Calculated properties

Within r2SCAN+rVV10 with HSE06 band edges, P63/m Nb3Te4(10-10) on P41212 SiO2(001) (remark: this method failed a lab check: a barrier's change between two metals on one substrate) is found to have an n-type Schottky barrier height of 2.95 eV and a p-type Schottky barrier height of 4.60 eV.
BaTe3(100) [P-421m]/Sm2O2S(0001) [P-3m1] was studied in r2SCAN+rVV10, where its W_sep equals 0.288 J/m², its minimum distance across the interface d_min equals 2.50 Å and its interface dipole barrier equals 0.292 eV.
FePt(100) [P4/mmm]/WC(10-10) [P-6m2] was studied in r2SCAN+rVV10, where its W_sep equals 4.40 J/m², its minimum distance across the interface d_min equals 1.99 Å and its contact potential difference (CPD) equals -0.899 eV.
Within r2SCAN+rVV10 with HSE06 band edges, GaN(110) [F-43m] contacted by Cu3Au(110) [Pm-3m] (remark: this method failed a lab check: a barrier's change between two metals on one substrate) is found to have an n-type Schottky barrier height of 1.08 eV and a p-type Schottky barrier height of 1.92 eV.
Within r2SCAN+rVV10, V(110) [Im-3m]/BaZrO3(110) [Pm-3m], fit 2 (remark: this method failed a lab check: work of separation) is found to have a W_sep of 2.32 J/m².
Fm-3m Th(110) on Im-3m Ir3Ge7(110) was studied in r2SCAN+rVV10, where its W_sep equals 3.22 J/m², its minimum distance across the interface d_min equals 2.79 Å and its contact potential difference (CPD) equals -1.60 eV.
Bi2Ir2O7(110) [Fd-3m]/InAs(110) [F-43m] was studied in r2SCAN+rVV10 (remark: this method failed a lab check: work of separation), where its W_sep equals 1.02 J/m².
Bi2Se3 on WSeS was studied in r2SCAN+rVV10 with HSE06 band edges (remark: this method failed a lab check: barrier for holes), where its valence band offset ΔE_v (positive if lower in the top layer) equals 0.386 eV.
Cu(100) [Fm-3m]/BiGaO3(001) [Pcca], fit 3 was studied in r2SCAN+rVV10 (remark: this method failed a lab check: work of separation), where its W_sep equals 1.07 J/m².
I41/a SrWO4(001) on I41/amd In2S3(001) was studied in r2SCAN+rVV10 with HSE06 band edges, where its valence band offset ΔE_v (positive if lower in the substrate) equals -2.28 eV and its conduction band offset ΔE_c (positive if lower in the substrate) equals 1.74 eV.
Ir(001) on top of ZrO2(111) (baddeleyite structure) was studied in r2SCAN+rVV10 with HSE06 band edges, where its n-type Schottky barrier height equals 1.86 eV.
Cmc21 BaZnF4(010) on P4mm BaTiO3(110) was studied in r2SCAN+rVV10, where its W_sep equals 0.935 J/m², its minimum distance across the interface d_min equals 2.57 Å and its interface dipole barrier equals -0.0546 eV.
Within DFT-r2SCAN, LaNi/a-Al2O3 (remark: a learned potential made the glass; this method failed a lab check: effective work function on HfO₂) is found to have a metal gate effective work function of 3.35 eV.
Within r2SCAN+rVV10, In(101) on ZrO2(111) (baddeleyite structure) (remark: this method failed a lab check: a work of adhesion's change between two substrates) is found to have a W_sep of 0.550 J/m², a min(W_sep, 2γ_metal) of 0.550 J/m² and a wetting angle θ of 86.4 degrees.
Within r2SCAN+rVV10, TiAlN2(001) [P4/mmm] [rock salt (100)]/As2Se3(010) [P21/c], fit 2 is found to have a minimum distance across the interface d_min of 2.61 Å and an interface dipole barrier of -2.89 eV.
Tl(0001) [P63/mmc]/Lu2O3(110) [Ia-3] was studied in r2SCAN+rVV10 (remark: this method failed a lab check: work of separation), where its W_sep equals 0.720 J/m².